| crystal | symmetry | system | functional | remark | result |
|---|---|---|---|---|---|
| Ni3InBi(11-20) slab | No. 187 | 8.5 Å thin film | LDA | - | N(E) within ~0.2 eV of EF 0.715 states/eV per atom |
| ordered Mg0.5Hg0.5SnP2 | No. 82 | As_P, 1 in every 16 substituted | HISS | - | computed widest DOS gap near the Fermi level EF 1.730 eV; computed E_gap (HOMO-LUMO) 1.730 eV |
| ZrTiSn | No. 189 | - | PBEsol | - | bulk modulus K 121 GPa |
| Sr6MgAg | - | (100) film, ~9 Å slab cut parallel to {110} of the tetragonal parent structure, with In occupying the outermost Mg sites | r2SCAN | - | electron work function 2.71 eV |
| Ca2PdCuAl4(010) slab | No. 38 | 8.3 Å thin film | r2SCAN | - | average distance from each atom to its closest neighbor 2.641 Å; film thickness t from the outermost nuclear positions 6.351 Å; minimum interatomic distance 2.479 Å |
| MgGa | P-6m2 | (11-20) surface, 4.7 Å film | HSE12 | doubtful: it includes the strain energy of another functional's geometry | surface energy per unit area 0.67 J/m² |
| SrCa6Mg2 | P4/mmm | neutral Ca vacancy (site 2 of 3), 36-atom cell | r2SCAN | - | average outward breathing displacement of the defect's nearest neighbours -0.048 Å; largest host-atom relaxation distance 0.305 Å |
| Li2MgRuO4 | P2/m | neutral O vacancy (next to 3 Li, 1 Mg and 2 Ru), 32-atom cell | HSE06 | - | computed widest DOS gap near the Fermi level EF 1.208 eV; computed E_gap (HOMO-LUMO) 1.208 eV; net spin magnetic moment per cell 8 μ_B; maximum site-projected spin moment 1.418 μ_B |
| Ta3ReS6Se2 | No. 8 | Sb_Se, 1 in every 4 substituted | r²SCAN+D3(BJ) | - | energy of substitution 2.06 eV |
| Sc4CoCu3(110) slab | No. 123 | 4.5 Å thin film | HSE06 | - | electron work function 3.49 eV |
| Ga2S2Te | No. 109 | Se_Te, 1 in every 6 substituted | r²SCAN+rVV10 | - | energy of substitution -0.34 eV |
| V3C2Si | P63/mmc | As substituting for Si, 1 in 8 | PET-OMAD-S (machine-learned potential) | - | energy of substitution 0.34 eV |